Computed values

compound  system  theory  remark  shortest bond from adsorbate C to surface Mo [Å]  shortest bond from adsorbate H to surface Mo [Å]  longest C-H bond length within the adsorbate [Å]  longest C-C bond length within the adsorbate [Å]
CH2CHCCH2 on O/Mo(110) at an O precoverage of 8.0 atoms/nm²  in-plane cell area 1.12 nm²  rev-vdW-DF2  the layer rearranges into a higher form than its reference, and a lower one may exist  2.11  2.06  1.17  1.49